DFT results

Calculations on an In atom (with a share of the trapped electrons; neighbours O at 2.10, 2.10, 2.14, 2.29 and 2.32 Å; nearest metal Ga at 2.99 Å; 2.0 Å from the defect) at an O vacancy (charge 0; the missing O was bonded to 3 In and 1 Zn; nearest metals In at 1.4 Å, In at 2.0 Å, In at 2.7 Å, Zn at 2.7 Å and Ga at 3.1 Å) in a-InGaZnO4 obtained at a quenching rate of 3 K ps⁻¹ with LAK on r2SCAN geometries (remark: such values missed their lab check, which had only other elements; a learned potential made the glass; it may ionize in a larger cell) yield a ¹¹⁵In NMR quadrupolar coupling parameter C_Q of 74 MHz and an electric field gradient asymmetry parameter of 0.83.